Simulation summary

thiospinel CuIr$_{2}$S$_{4}$; SCAN (remark: doubtful); D(E) averaged from about 0.4 eV below to about 0.4 eV above E$_{F}$ 0.501 states/eV per atom
Cd3ZnSe2Te2 in P3m1, -1.5% uniaxial strain along [0001]; DFT-PBE; cell volume per atom 31.2 A^3/atom